Q: What does HSE06 on r2SCAN geometries give for an O atom (bonded to 3 In; 2.45 Å from the defect) at an O vacancy holding two H (charge +2; as one H on metal and a hydroxyl; the missing O was bonded to 2 In and 2 Ga; nearest metals Ga at 2.0 Å, In at 2.3 Å, Ga at 2.3 Å, In at 3.0 Å and In at 3.3 Å) in a-InGaO (In:Ga = 1:1) (remark: such values missed their lab check; a learned potential made the glass)?
A: The oxygen-17 quadrupolar coupling C_Q is 4.50 MHz.

Task: estimate the r2SCAN on HSE06 geometries result for a nearest-neighbor Vac_N–Mn_Ga pair in GaN (charge +3, spin 2, about Cs symmetry, nucleus: Ga with 4 N at 1.94 to 1.97 Å, 3.34 Å from the atom with the most spin) (remark: the isotropic part lacks core polarization; in a test radical the isotropic part was over 25% off the all-electron value).
Answer: ⁶⁹Ga isotropic hyperfine coupling 23.1 MHz and anisotropic part (A∥ − a_iso)/2 of the ⁶⁹Ga hyperfine interaction 1.26 MHz

Task: estimate the DD-PBE0 on r2SCAN+rVV10 geometries result for a perovskite BaZrO3 supercell of 8 formula units with 2 Zr replaced by Y and 1 O removed (lowest arrangement found, stress-free, space group Pmm2) (remark: not checked against measurements).
Answer: calculated electronic band gap 4.38 eV

Task: estimate the hybrid DFT (HSE06) result for N on O's site next to Y on Al's site in alpha-Al2O3 [R-3c] (charge 0, spin 1/2, about C1 symmetry, nucleus: Al with 5 O at 1.83 to 1.99 Å and 1 N at 1.92 Å, 1.92 Å from the atom with the most spin).
Answer: Voronoi spin population of the atom 0.001 electrons, site-projected net spin of s character (PAW sphere) -0.003 electrons, p-projected spin magnetization within the atom's PAW sphere -0.003 electrons and d-orbital spin population in the atom's PAW sphere 0.002 electrons

Task: estimate the DFT (LDA) result for P42/nmc tetragonal ZrO2, Sc on 12.5% of cation sites, compensating O vacancies on 3.12% of O sites (clamped to the polar phase's (111) plane at +2% biaxial strain, in its own lowest orientation, one quasi-random Zr28Sc4O62 cell) (remark: not checked against measurements; the tetragonal cell is distorted, and is tetragonal only on average).
Answer: average high-frequency dielectric constant ε_∞ 5.41

Task: estimate the ωB97M-V/SMD//B3LYP-D4 with no outer waters result for the [Sr(C3H3O4)(H2O)6]⁺ cation in water (dodecahedral, singlet, ligand bound by 2 carboxyl O, protonated at carboxyl O; ligand, in any protonation state: malonate).
Answer: minimum Wiberg bond order between Sr and a carboxyl O of the ligand 0.05, largest Wiberg index of the Sr–O bonds to carboxyl donor atoms 0.06 and Wiberg bond order between Sr and coordinated water 0.05

Q: What does r2SCAN+rVV10 give for a free-standing (010) slab of polar orthorhombic (Pca21) HfO2 with 6 cation layers (polar axis c, 2×1 cell, bare, doped with 2 Gd for Hf and 1 O vacancy per 53 Å² cell, dopants in the middle layers) (remark: not checked against measurements; includes the doped film's leaving its phase)?
A: The site-averaged gadolinium effective coordination number is 6.9, the avg. bond length (Gd) is 2.296 Å, the mean Bader charge q_B of gadolinium is 2.10 e, the nearest-neighbor Gd–Gd distance is 3.54 Å, the distance from the O vacancy to the nearest Gd atom is 2.18 Å and the average change in bond vectors far from the dopants is 0.28 Å.

Task: estimate the DFT (r2SCAN) result for an In atom (bonded to 6 O; 3.81 Å from the defect) at an O vacancy holding one H (charge +1; as H on metal; the missing O was bonded to 3 In; nearest metals In at 2.1 Å, In at 2.3 Å, In at 2.5 Å, Zn at 3.4 Å and In at 3.5 Å) in amorphous In-Ga-Zn oxide (In:Ga:Zn = 5:1:6) (remark: not checked against measurements; a learned potential made the glass; without the cell's charged background, about 0.2 eV higher per unit of positive charge; with the core hole its sign may differ).
Answer: initial-state chemical shift of the In 1s binding energy from its mean in the defect-free film -0.25 eV and In 1s binding energy shift in the initial-state approximation, relative to the same atom without the defect -0.02 eV

Q: What does r2SCAN with semicore states give for an O atom (bonded to 2 In and 2 Zn at 1.91 to 2.26 Å) in a-InZnO (In:Zn = 2:1) (defect-free, quenched sample 5) (remark: such values missed their lab check; a learned potential made the glass)?
A: The oxygen-17 quadrupolar coupling C_Q is -2.00 MHz.

Q: What does HSE06 ΔSCF on r2SCAN+rVV10 geometries give for a surface O atom (bonded to 2 Zr, and to Ta of the adsorbate; 0.1 Å above the adsorbate-free surface's top heavy atom) beside intact adsorbed TaCl5 on clean monoclinic ZrO2(-111) slab (coverage 0.75 per nm²) (remark: its lab check passed, but had no case like this)?
A: The E_B(O 1s) (adsorbate-free surface E_vac = 0, calibrated to one experimental line) is 535.81 eV and the O 1s core-level shift with respect to the substrate line is 0.64 eV.

Task: estimate the hybrid DFT (HSE06) result for a Si dangling bond (backed by two Si and one Ge) with N in place of the Si near the interface of SiO2 on Si0.5Ge0.5(001) strained to Si (0.8 Å into the Si0.5Ge0.5 from interface 2) (remark: one site in one model; one charge is only metastable; this method missed its lab check).
Answer: ε(0/-1) − E_VBM, Si0.5Ge0.5 0.87 eV and ε(-1/-2) − E_VBM, Si0.5Ge0.5 0.98 eV

Q: What does r2SCAN + transition-state theory with a kT/h prefactor give for a Ga dangling bond (backed by three N) near the interface of SiO2 on the polar faces of GaN (0.7 Å into the GaN from interface 1, the Ga face, (0001), of GaN against SiO2, total charge 0, reaction: among the atoms of Ga-F + H2O, a step that breaks Ga-O, Ga-F and O-H and forms Ga-O, Ga-O and F-H) (remark: one path at one site in one model; a more direct path may be much lower; an end point may not be fully relaxed; may include a change elsewhere in the stack; not checked against measurements)?
A: The log10 k_f (k_f in s⁻¹, ZPE-corrected) at 125 °C is -4.3 and the log10 k_f (k_f in s⁻¹, ZPE-corrected) at 400 °C is 3.0.

Task: estimate the HSE06 on r2SCAN+rVV10 geometries result for HfO2 (tetragonal, P42/nmc) with [La] = 6.25% of cation sites, compensating [V_O] = 1.56% of O sites and the dopants filling consecutive cation planes normal to the FE-phase b axis one by one (stress-free, Hf30La2O63 cell) (remark: not checked against measurements; the tetragonal cell is distorted, and is tetragonal only on average).
Answer: calculated electronic band gap (counting any defect levels) 5.74 eV

Q: What does harmonic transition-state theory on r2SCAN+rVV10//rev-vdW-DF2 give for the surface reaction Al(CH3)3F_ads → Al(CH3)3_ads + F_ads on RuAl(110), Al/Ru termination (remark: the same calculation in rev-vdW-DF2 missed its lab check on barriers; a bond is so stretched that an adsorbate may be little more than its pieces; only an estimate, as no saddle converged; the slab's lower magnetic state isn't used)?
A: The log₁₀ of the forward rate constant k_f (s⁻¹) at 200 °C is 9.9, the log₁₀ of the forward rate constant k_f (s⁻¹) at 300 °C is 10.4 and the log₁₀ of the forward rate constant k_f (s⁻¹) at 400 °C is 10.7.

Q: What does harmonic transition-state theory on RPBE//rev-vdW-DF2 give for the SiH2Cl–H bond-breaking step SiH3Cl* → SiH2Cl* + H* on Ni-terminated δ-Ni2Si(100) (b < a < c) with 5.7 Cl nm⁻² preadsorbed (1.05 nm² cell) (remark: the layer rearranges into a higher form than its reference, and a lower one may exist; the barrier may be too high, as the path starts above the reactants' lowest state)?
A: The log₁₀ of the forward rate constant k_f (s⁻¹) at 200 °C is 7.8, the log₁₀ of the forward rate constant k_f (s⁻¹) at 300 °C is 8.7 and the log₁₀ of the forward rate constant k_f (s⁻¹) at 400 °C is 9.4.

Q: What does r2SCAN+rVV10//rev-vdW-DF2 give for the reaction Cu(hfac)(cod)* → Cu(cyclo[CH2CH2CHCHCH2CHCHCH])(hfac)* + H* on Al-terminated θ-CuAl2(001) precovered with 3.8 C2H5 per nm² (1.83 nm² cell, cod: 1,5-cyclooctadiene, hfac: hexafluoroacetylacetonate) (remark: the same calculation in rev-vdW-DF2 missed its lab check on clean surfaces' barriers; the surface itself rearranges; the layer rearranges into a higher form than its reference, and a lower one may exist; it binds differently on the clean surface)?
A: The ΔE_TS relative to the clean surface (gas-phase reference for both) is 0.55 eV.

Task: estimate the harmonic transition-state theory on r2SCAN+rVV10//rev-vdW-DF2 result for the reaction SiH3N(CH3)2* → SiH2N(CH3)2* + H* on Si-terminated tetragonal WSi2(112) precovered with 12.9 O per nm² (1.24 nm² cell) (remark: the same calculation in rev-vdW-DF2 missed its lab check on clean surfaces' barriers; the surface itself rearranges; may include a further rebuilding of the surface; may be too fast, as any rise to the separated fragments isn't counted).
Answer: log₁₀ of the forward rate constant k_f (s⁻¹) at 200 °C -1.2, log₁₀ of the forward rate constant k_f (s⁻¹) at 300 °C 1.2 and log₁₀ of the forward rate constant k_f (s⁻¹) at 400 °C 2.9

Q: What does PBEsol on r2SCAN geometries give for a Rh_Ti center in Ti [P63/mmc, #194] (remark: not checked against measurements)?
A: The E_sol(Rh) vs. bulk Rh is -0.90 eV.

Task: estimate the PBE0-D3(BJ)/SMD//B3LYP-D4 with no outer waters result for the aqueous conversion of [RuO2(C6H6O7)(H2O)] (trigonal bipyramidal, triplet, ligand bound by 1 alcohol O and 1 carboxyl O, protonated at carboxyl O ×2) to [RuO(C6H6O7)(OH)2(H2O)] (octahedral, singlet, ligand bound by 1 alcohol O and 1 carboxyl O, protonated at carboxyl O ×2) (balanced by liquid water; ligand, in any protonation state: citrate) (remark: not checked against measurements).
Answer: standard Gibbs energy change (ΔG°, 25 °C) 25.7 kJ mol⁻¹

Q: What does DFT (r2SCAN) give for an unsupported (100) film with a thickness of 1.91 nm, made of OsSi [Pm-3m, #221] (13 atomic layers, both faces Si-terminated, 300 K, current along [011]) (remark: not checked against measurements; magnetic here, unlike the bulk, perhaps spuriously; functionals differ widely on its moments; another spin state competes)?
A: The Sharvin conductance per unit width is 12.9 G₀/nm, the area-normalized ballistic conductance is 0.521 ×10¹⁵ S/m², the ballistic conductance per unit area relative to bulk is 1.14, the electrical conductivity normalized to the bulk value for the same constant relaxation time is 0.695 and the fraction of the ballistic conductance carried by the more conductive spin channel is 50 %.

Task: estimate the DFT (r2SCAN) result for cubic SrTiO3 (Pm-3m) with Si on 3.7% of the Ti sites (6.2×10²⁰ cm⁻³) (periodic array of neutral dopants, at the undoped r2SCAN lattice, no spin-orbit coupling) (remark: not checked against measurements).
Answer: doping shift ΔE_v of the lowest-energy component of the split VB edge -0.020 eV, spectral weight w of the lowest-lying state split from the VB edge 27 %, ΔE on doping of the 2nd-lowest split VBM level 0.063 eV and share of the valence-band-edge spectral weight in the second-lowest split level 71 %

Task: estimate the hybrid DFT (HSE06) result for an O-vacancy complex with 2 N in place of 2 neighboring O, near the interface between amorphous HfO2 and the amorphous In2O3 beneath it (2.4 Å into the amorphous In2O3 from interface 1) (remark: one site in one model; the defect moves or rebonds away from this site; this method missed its lab check).
Answer: isotropic 14N hyperfine splitting constant of the atom bearing the most spin density, in the +5 charge state 44.3 MHz

Task: estimate the optB88-vdW//rev-vdW-DF2 result for CH3CH2I* → CH2CH2I* + H* on Cp-precovered Mo(110) (2.3 Cp/nm²) (1.75 nm² cell) (remark: the same calculation in rev-vdW-DF2 missed its lab check on clean surfaces' barriers; the saddle is mainly another motion than the bond's breaking; further bonds break past the saddle; the top lies below the separated reactants or products).
Answer: reaction barrier measured from the adsorbed reactant 0.10 eV

Task: estimate the G0W0@ωB97X-D3(BJ)//ωB97X-D3(BJ) result for gaseous InBr3(py) (name: tribromo(pyridine)indium).
Answer: binding energy of occupied level 1 counted down from the HOMO, degenerate levels counted once 10.1 eV

Task: estimate the DLPNO-CCSD(T)/CBS//B3LYP-D4 plus ωB97M-V/SMD solvation result for the aqueous cleavage of the Si-H bond of SiH(SiH3)(OH)-H (a cluster model of silicon) by OH⁻ (3 further explicit waters, etchant at 1 mol/L, associative path) (remark: this method missed its lab check; the change with temperature is unreliable).
Answer: log10 of the Eyring rate constant per bond (s⁻¹) at 80 °C and 1 M etchant 3.6

Q: What does optB88-vdW on rev-vdW-DF2 geometries give for an ordered monolayer of the carboxylic acid C9H18O2 (R-COOH → RCOO* + ½ H2, R = octyl) on bare Al(111) substrate (3.63 molecules per nm², 1 per cell) (remark: not checked against measurements; noisy by about 0.05 eV)?
A: The bare-substrate work function is 4.23 eV.

Q: What does r2SCAN on r2SCAN+rVV10 geometries give for γ-InSe (R3m) with 6.25 at.% of the In sublattice occupied by Si (1.1×10^21 cm^-3) (bulk layered crystal, periodic array of neutral dopants, site beside 3 Se and 1 In (in its layer's upper half, along z), at the undoped r2SCAN+rVV10 lattice, site symmetry 3m, no spin-orbit coupling) (remark: the same calculation in HSE06 missed its lab check; another form is close in energy, and other methods may prefer it)?
A: The optical band gap widening of the undoped host with the same number of electrons in the rigid-band model is 0.989 eV, the optical effective mass of the undoped host in the rigid-band approximation at the same electron concentration is 0.403 m_0 and the unscreened ħω_p (undoped host, rigid bands, same electron concentration) is 1.90 eV.

Task: estimate the LAK on r2SCAN geometries result for a Zn atom (bonded to 3 O and 1 H; to 4 O without the defect; 2.14 Å from the defect) at an O vacancy holding one H (charge +1; as H on metal; the missing O was bonded to 4 Zn; nearest metals Zn at 1.9 Å, Zn at 2.0 Å, Zn at 2.1 Å, Zn at 2.7 Å and Zn at 3.4 Å) in a-InZnO (In:Zn = 1:3) (remark: such values missed their lab check; a learned potential made the glass).
Answer: C_Q (e²qQ/h) of ⁶⁷Zn 35.2 MHz

Task: estimate the r2SCAN on r2SCAN+rVV10 geometries result for an S atom (in ClOS; bonded to O and Cl) of reacted SOCl2 (split into ClOS (on Si) and Cl (on Si)) on hydrogen-passivated Si(111) surface with one H per outermost Si atom (coverage 0.87 per nm²) (remark: other products may be lower).
Answer: Bader charge on S in the ground state 0.80 e

Q: What does r2SCAN+rVV10 give for the reaction SiH2Cl2 → SiH2Cl* + Cl* (dissociative adsorption) on bare Cu(100) (1.01 nm² cell) (remark: not checked against measurements)?
A: The adsorption energy of the reactant before it reacts (negative values mean binding) is -1.02 eV, the product energy referenced to the separated reactants is -1.67 eV and the E(product, best site found) − E(separated reactants) is -1.90 eV.

Task: estimate the LAK on r2SCAN geometries result for a Ga atom (bonded to 5 O; 2.64 Å from the defect) at an O vacancy holding one H (charge +1; as H on metal; the missing O was bonded to 1 In, 2 Ga and 1 Zn; nearest metals Ga at 1.8 Å, In at 2.0 Å, Ga at 2.6 Å, Zn at 3.1 Å and Ga at 3.2 Å) in amorphous In-Ga-Zn-O (In:Ga:Zn = 3:2:1) (remark: such values missed their lab check; a learned potential made the glass).
Answer: gallium-71 quadrupolar coupling C_Q 23.5 MHz

Q: What does rev-vdW-DF2 give for the band of the Ta-Cl stretch of Cl bonded to Ta (one mode per cell) at the reacting site after the step TaCl5 → TaCl4* + Cl* on adsorbate-free Ru(0001) (1.0 nm² cell) (remark: not checked against measurements; the product may have lower forms)?
A: The infrared intensity per cell for polarization perpendicular to the surface is 16 km/mol.